r2SCANh run on Hf7Zr(CN2)16 (C2) finished: theoretical band-gap energy (incl. SOC) = 3.73 eV, D_calc = 3.64 g/cm^3, energy relative to competing phases = 33 meV per atom
r2SCANh run on Mg4Hg3CdSi8P16 (I-4) finished: theoretical band-gap energy (incl. SOC) = 2.24 eV, D_calc = 3.81 g/cm^3, energy relative to competing phases = 0 meV per atom